First-principles data

crystal & symmetry & system & theory & remark & result \\
\hline
KCuF6 & R-3 & - & PBEsol & - & lowest optical phonon frequency at Γ (imaginary shown as negative) 67.46 cm-1 \\
S & C2/c & +4.5% shear strain between [010] and [001] & r²SCAN+D3(BJ) & doubtful & me* 0.48 m_e \\